{"compound": "rhombohedral Mg2InNbO6", "space_group": "R3", "method": "r2SCAN shifted to the HSE06 gap", "direct optical absorption onset E_onset at 1 μm⁻¹ [eV]": 5.15, "computed onset energy in excess of the band gap E_g [eV]": 0.27, "direct optical absorption onset E_onset at 10 μm⁻¹ [eV]": 5.36, "linear absorption coefficient (direct transitions, 589 nm) [per μm]": 0.00, "ideal solar cell efficiency for a 0.5 μm thick absorber with direct absorption only [%]": 0.0}